| compound | space group | case | method | remark | result |
|---|---|---|---|---|---|
| zirconium nitride Zr3N | R-3c, rhombohedral | dilute solid solution of copper | r²SCAN | - | dissolution energy of copper 1.28 eV; solution enthalpy ΔH_sol of Cu at the solid solubility limit 1.88 eV; change in crystal volume on incorporating a single copper impurity 14.0 Å³; enthalpy of solution at saturation relative to that from the pure element 0.60 eV |
| Eu-In-Al compound Eu2In3Al | P3m1, trigonal | (0001)-oriented surface | r²SCAN | on the Eu side of (0001), next to Al, Eu and In | dissociation barrier of adsorbed N2 (r2SCAN) 1.44 eV; r2SCAN N2(g) dissociative chemisorption barrier 0.72 eV; r²SCAN co-adsorption energy of adjacent N2 fragments 0.53 eV; DFT-r2SCAN transition-state energy for bond cleavage in N2 0.718 eV |
| ScSeS | P-1, triclinic | - | r²SCAN | - | enthalpy of formation -1.70 eV atom⁻¹ |
| Fe-Co-Pt compound Fe2CoPt5 | Pbam, orthorhombic | (041)-oriented surface | r²SCAN | on (041), C next to Pt, O to Co, Fe and Pt | r²SCAN co-adsorption energy of adjacent CO2 fragments -0.69 eV |
| ZnInGeSb3 | Cm | - | r2SCAN+rVV10 | - | net magnetic moment μ 0.00 μ_B/atom |
| Sr3Zr2O7 | Fmm2 | (100) surface | r²SCAN | - | surface energy σ 1.03 J m⁻² |
| scandium indium niobium fluoride Sc7In8NbF48 | R-3, rhombohedral | - | r²SCAN | the magnetic order is undecided | net magnetic moment μ 0.03 μ_B/atom |
| TlIn2GaTe4 | I222 | - | r2SCAN+rVV10 | - | V/N 31.4 Å^3/atom |
| Sc-Ni-Ga compound ScNiGa | C2/m, monoclinic | - | r2SCAN, for its lowest face | - | E_surf 1.22 J m⁻²; work function 3.45 eV |
| calcium vanadium oxide CaV4O10 | P-1, triclinic | - | r2SCAN+U | - | V/N 12.4 Å^3/atom |
| D0a TiCu3 | - | (001)-oriented surface | r²SCAN | - | work function 4.44 eV |
| Cs-Au-Sn compound Cs2Au3Sn | Pmma, orthorhombic | - | r²SCAN | - | enthalpy of formation -0.37 eV atom⁻¹ |